Simulation summary

PBEsol on HSE06 geometries predicts that a nearest-neighbor Ga_{Zr}–N_{O} pair in monoclinic zirconium dioxide (charge -1, spin 1/2, on the O site with 3 Zr at a mean 2.09 Å, about C1 symmetry, nucleus: O with 4 Zr at 2.13 to 2.30 Å, 3.06 Å from the atom with the most spin) (remark: this charge is never the stable one) has a ¹⁷O Fermi contact term of -3.75 MHz, an anisotropic ¹⁷O hyperfine coupling constant b (A∥ = a + 2b) of -2.24 MHz, a ¹⁷O nuclear quadrupole coupling e²Qq/h of -0.75 MHz and a ∫(ρ↑ − ρ↓) dV over the atom's Voronoi cell of 0.014 electrons.

r2SCAN on HSE06 geometries gives Ca on Hf's site next to interstitial H in monoclinic HfO2 [P21/c] (charge 0, spin 1/2, about C1 symmetry, nucleus: O with 2 Hf at 2.07 to 2.12 Å, 1 O at 2.31 Å and 1 Ca at 2.48 Å, with the most spin) (remark: this charge is never the stable one; in a test radical the isotropic part was over 25% off the all-electron value) a ¹⁷O Fermi contact term of -83.9 MHz and an anisotropic ¹⁷O hyperfine coupling constant b (A∥ = a + 2b) of -89.4 MHz.

DD-PBE0 on HSE06 geometries gives a nearest-neighbor Ga_{Al}–H_{i} pair in theta-aluminum oxide [C2/m] (charge 0, spin 1/2, on the Al site with 4 O at a mean 1.77 Å, about C1 symmetry, nucleus: O with 3 Al at 1.77 to 1.88 Å, 2.22 Å from the atom with the most spin) (remark: this charge is never the stable one) a ¹⁷O Fermi contact term of -39.3 MHz, an anisotropic ¹⁷O hyperfine coupling constant b (A∥ = a + 2b) of -6.76 MHz, a ¹⁷O nuclear quadrupole coupling e²Qq/h of 2.99 MHz and a ∫(ρ↑ − ρ↓) dV over the atom's Voronoi cell of 0.038 electrons.

r2SCAN on HSE06 geometries predicts that a nearest-neighbor Sn_{Ga}–V_{Ga} pair in monoclinic gallium(III) oxide (charge 0, spin 1, on the Ga site with 4 O at a mean 1.84 Å and the Ga site with 4 O at a mean 1.84 Å, about C2h symmetry, nucleus: O with 2 Ga at 1.98 Å, with the most spin, mean of 2 alike) (remark: in a test radical the isotropic part was over 25% off the all-electron value) has a ¹⁷O Fermi contact term of -51.2 MHz and an anisotropic ¹⁷O hyperfine coupling constant b (A∥ = a + 2b) of -66.0 MHz.

r2SCAN on HSE06 geometries predicts that a Co_{Hf} center in HZO (HfZrO4) [Pc] (polar orthorhombic phase, Hf and Zr in alternate (001) planes, charge -3, spin 1, about C1 symmetry, nucleus: O with 2 Zr at 2.09 to 2.14 Å and 1 Hf at 2.16 Å, 2.42 Å from the atom with the most spin) (remark: in a test radical the isotropic part was over 25% off the all-electron value) has a ¹⁷O Fermi contact term of -9.63 MHz and an anisotropic ¹⁷O hyperfine coupling constant b (A∥ = a + 2b) of -1.47 MHz.

HSE06 hybrid DFT predicts that an Os_{Ti} center in rutile titania (charge +1, spin 3/2, about D2h symmetry, nucleus: O with 1 Os at 1.96 Å and 2 Ti at 1.99 to 2.00 Å, 1.96 Å from the atom with the most spin, mean of 2 alike) has a ¹⁷O Fermi contact term of -0.10 MHz, an anisotropic ¹⁷O hyperfine coupling constant b (A∥ = a + 2b) of 2.68 MHz, a ¹⁷O nuclear quadrupole coupling e²Qq/h of -4.14 MHz, an EFG asymmetry (V_xx − V_yy)/V_zz of 0.52, a ∫(ρ↑ − ρ↓) dV over the atom's Voronoi cell of 0.100 electrons and a l = 1 component of the spin population in the atom's PAW sphere of 0.056 electrons.

DD-PBE0 on HSE06 geometries gives B on Si's site next to a vacancy of O in HfSiO4 [I41/amd] (charge +2, spin 1/2, about Cs symmetry, nucleus: O with 1 B at 1.41 Å and 1 Hf at 2.25 Å, with the most spin) a ¹⁷O Fermi contact term of -58.0 MHz, an anisotropic ¹⁷O hyperfine coupling constant b (A∥ = a + 2b) of -122 MHz, a ¹⁷O nuclear quadrupole coupling e²Qq/h of -10.8 MHz and a ∫(ρ↑ − ρ↓) dV over the atom's Voronoi cell of 0.771 electrons.

PBEsol on HSE06 geometries predicts that a nearest-neighbor S_{O}–F_{i} pair in alpha-quartz silicon dioxide (charge 0, spin 1/2, about C1 symmetry, nucleus: O with 2 Si at 1.61 to 1.62 Å, 2.88 Å from the atom with the most spin) has a ¹⁷O Fermi contact term of -13.8 MHz, an anisotropic ¹⁷O hyperfine coupling constant b (A∥ = a + 2b) of -4.58 MHz, a ¹⁷O nuclear quadrupole coupling e²Qq/h of -5.10 MHz and a ∫(ρ↑ − ρ↓) dV over the atom's Voronoi cell of 0.033 electrons.

r2SCAN on HSE06 geometries gives a nearest-neighbor N_{O}–V_{Y} pair in cubic yttria [Ia-3] (charge +1, spin 1/2, on the Y site with 6 O at a mean 2.28 Å, about C1 symmetry, nucleus: O with 4 Y at 2.27 to 2.33 Å, 3.84 Å from the atom with the most spin, mean of 2 alike) (remark: in a test radical the isotropic part was over 25% off the all-electron value) a ¹⁷O Fermi contact term of -2.42 MHz and an anisotropic ¹⁷O hyperfine coupling constant b (A∥ = a + 2b) of -1.26 MHz.

DD-PBE0 on HSE06 geometries gives a nearest-neighbor Si_{La}–Zr_{La} pair in hexagonal lanthana [P-3m1] (charge +1, spin 1/2, about Cs symmetry, nucleus: O with 1 Zr at 2.04 Å and 3 La at 2.42 to 2.47 Å, 2.04 Å from the atom with the most spin, mean of 2 alike) (remark: this charge is never the stable one) a ¹⁷O Fermi contact term of -2.98 MHz, an anisotropic ¹⁷O hyperfine coupling constant b (A∥ = a + 2b) of -4.57 MHz, a ¹⁷O nuclear quadrupole coupling e²Qq/h of -0.56 MHz and a ∫(ρ↑ − ρ↓) dV over the atom's Voronoi cell of 0.061 electrons.

DD-PBE0 on HSE06 geometries predicts that Hg on Ge's site in rutile GeO2 [P42/mnm] (charge +1, spin 1/2, about D2h symmetry, nucleus: O with 2 Ge at 1.83 Å and 1 Hg at 2.08 Å, 2.08 Å from the atom with the most spin, mean of 2 alike) has a ¹⁷O Fermi contact term of -88.9 MHz, an anisotropic ¹⁷O hyperfine coupling constant b (A∥ = a + 2b) of -39.8 MHz, a ¹⁷O nuclear quadrupole coupling e²Qq/h of 9.37 MHz and a ∫(ρ↑ − ρ↓) dV over the atom's Voronoi cell of 0.229 electrons.